Simulation summary

vdW-DF run on K4PtPd (space group R-3m, #166), (11-20) face, 5.4 Å slab (remark: doubtful: it includes the strain energy of another functional's geometry) finished: γ_surf = 0.34 J m-2
WC run on Na8Ti3SnO12 (space group C2, #5) (remark: doubtful: it includes the strain energy of another functional's geometry) finished: formation enthalpy = -2.35 eV atom⁻¹
DFT-PBEsol run on ordered AlP0.6As0.4 (space group Imm2, #44), (100) face, 7.9 Å slab finished: calculated bandgap = 1.24 eV
DFT-PBE run on ZrTaC2 (space group P4/mmm), neutral C vacancy (next to 2 Ta and 4 Zr), under -1.6% of biaxial strain in the (001) plane, 32-atom cell, from the pure elements finished: E_f = 0.77 eV